Simulation summary

Q: What does HSE06 give for ordered Hg0.5Mg0.5Se0.5Te0.5 (#115)?
A: The calculated smallest valence-to-conduction band gap at the same k-point is 1.273 eV.

Q: What does HSE06 give for LuRhH6 (#166)?
A: The calculated smallest valence-to-conduction band gap at the same k-point is 2.908 eV.

Task: estimate the HSE06 result for Li5CuO2Te (P4/mmm).
Answer: calculated smallest valence-to-conduction band gap at the same k-point 2.211 eV

Q: What does HSE03 give for Tl2SCl4Br2 (#139) (using the Tl2SeCl4Br2 cell parameters)?
A: The calculated smallest valence-to-conduction band gap at the same k-point is 2.729 eV.

Task: estimate the CAM-B3LYP result for In2Ga4SeS5 (#8) (+5.4% [010]/[100] shear strain).
Answer: calculated smallest valence-to-conduction band gap at the same k-point 4.610 eV

Task: estimate the HSE06 result for Cs2Rb2HgSb2 (#166) ((0001)-plane biaxial strain: -2%).
Answer: calculated smallest valence-to-conduction band gap at the same k-point 1.461 eV, mh* (harmonic average over directions) 1.175 m_0, energy relative to the unstrained structure 3.157 meV/atom and average in-plane normal stress (+ tensile, − compressive) -0.468 GPa

Task: estimate the DD-RSH-CAM result for lithium tetrachlorogallate (LiGaCl4) (#82) (at 0.5 GPa).
Answer: calculated smallest valence-to-conduction band gap at the same k-point 8.683 eV

Q: What does WC give for Zn2MgSi2O7 (#113)?
A: The calculated smallest valence-to-conduction band gap at the same k-point is 2.540 eV.

Q: What does HSE06 give for SbNO (#24) (-1.5% strain applied along the [001] axis)?
A: The calculated smallest valence-to-conduction band gap at the same k-point is 2.938 eV, the mh* (harmonic average over directions) is 3.495 m_0, the energy relative to the unstrained structure is 0.280 meV/atom and the uniaxial stress (tension positive) is -0.285 GPa.

Q: What does HSE06+D3 give for silicon monotelluride (SiTe) (#5) (+1% strain applied along the [100] axis)?
A: The calculated smallest valence-to-conduction band gap at the same k-point is 1.122 eV, the energy relative to the unstrained structure is 0.678 meV/atom and the uniaxial stress (tension positive) is 0.258 GPa.

Q: What does DSH give for C32H16B2Co2O8 (P-1)?
A: The calculated smallest valence-to-conduction band gap at the same k-point is 4.340 eV.

Q: What does rev-vdW-DF2 give for ordered Ga0.625Al0.375Se0.625S0.375 (#156) (+1.5% strain applied along the [1-100] axis)?
A: The calculated smallest valence-to-conduction band gap at the same k-point is 1.054 eV.